Calculated properties

Compound; Space group; Method; Remark; Mixing enthalpy with respect to Immm BaMg2S3 and Immm BaMg2Se3 [meV/atom]
ordered BaMg2Se2.5S0.5; #5; DFT-LDA; doubtful: it includes the strain energy of another functional's geometry; 0.455